- PbSn [Pmma], (100) surface, 11.8 Å film: PBE+SOC work function 4.1 eV
- monoclinic Mg4Ni3(110) surface [C2/m], t_film = 11.4 Å: r²SCAN+rVV10 work function 3.7 eV
- Bi3Se4, sheet: DFT-LDA work function 4.7 eV
- NbWO4 [I-4m2], (100) surface, 8.0 Å film: RPBE work function 3.4 eV
- hexagonal HfN (hafnium(III) nitride) [P63/mmc], (10-10) surface, t_film = 13.6 Å: rVV10 work function 4.1 eV; vs measured: HfN (Fm-3m): work function = 3.7 eV
- orthorhombic PdNiGeSi(010) surface [Pmc21], t_film = 17.8 Å: DFT (PBE) work function 4.2 eV
- Ti2Ag [I4/mmm], (101) surface, 11.4 Å film: DFT (PBEsol) work function 3.5 eV
- trigonal Sn3SeTe2(11-20) surface [P-3m1], t_film = 6.7 Å: DFT (PBEsol) work function 4.1 eV
- tetragonal VNbO4(100) surface [P-421m], t_film = 7.0 Å: DFT-LDA work function 5.5 eV
- monoclinic Ta2NbC3(100) surface [C2/m], t_film = 13.3 Å: DFT (PBEsol) work function 3.7 eV
- hexagonal nickel monotelluride(11-20) surface, t_film = 4.0 Å: DFT (PBEsol) work function 4.3 eV
- C (carbon), Li_C in a sheet, 1/32 substitution: PW91 (remark: doubtful) work function 3.4 eV
- rhombohedral CoNiSi4(11-20) surface [R-3m], t_film = 5.7 Å: DFT (PBE) work function 4.9 eV
- hexagonal TiCrP(10-10) surface [P-62m], t_film = 16.5 Å: DFT-LDA (remark: doubtful) work function 4.1 eV
- CaPd2Ge2 [I4/mmm], (100) surface, 8.7 Å film: DFT (PBE) work function 4.0 eV
- orthorhombic ZrGeSi(010) surface [Fdd2], t_film = 4.6 Å: DFT (PBEsol) work function 3.9 eV
- TaC, (001) film, about 11 Å thick: DFT (PBE) work function 3.6 eV
- tetragonal CaMnSi(100) surface [P4/nmm], t_film = 5.8 Å: DFT (PBE) work function 3.2 eV
- FeB-type YPt [Pnma], (100) surface, 10.4 Å film: r2SCAN meta-GGA work function 2.5 eV
- hexagonal CaGa2(10-10) surface [P63/mmc], t_film = 7.8 Å: DFT (PBE) work function 4.4 eV
- epsilon-Ag3Sn(100) surface, t_film = 4.9 Å: PBE+D3 work function 4.4 eV
- HfTe2, neutral Te vacancy in a sheet, 36-atom cell: DFT (PBE) work function 4.5 eV
- orthorhombic TiMoSe4 [Pmma], atomically thin sheet, 4-layer stack: PBE+D3(BJ) work function 5.6 eV
- cubic Fe2RuPb(110) surface [Fm-3m], t_film = 6.5 Å: DFT (PBE) work function 4.3 eV
- orthorhombic TiNiSi2(100) surface [Pmn21], t_film = 5.7 Å: DFT (PBEsol) work function 4.6 eV
- monoclinic ordered AsSbS1.5Te1.5(010) surface [C2/m], t_film = 6.0 Å: DFT (PBE) work function 4.6 eV
- rhombohedral Li3InGa(11-20) surface [R3m], t_film = 6.8 Å: DFT (PBE) work function 3.5 eV
- L21 ScAu2In(110) surface, t_film = 9.5 Å: r2SCAN meta-GGA work function 4.2 eV
- RuNiSi2 [P21], (001) surface, 4.6 Å film: PW91 work function 4.5 eV
- Be2B, (111) film, about 11 Å thick, with Sc for the outermost Be: DFT (PBE) work function 3.8 eV
- orthorhombic TiGeSi(010) surface [Fdd2], t_film = 4.3 Å: DFT (PBEsol) work function 4.2 eV
- rutile vanadium(IV) oxide(001) surface, t_film = 5.6 Å: DFT (PBE) work function 4.9 eV; vs measured: VO2 (P21/c): work function = 4.81 eV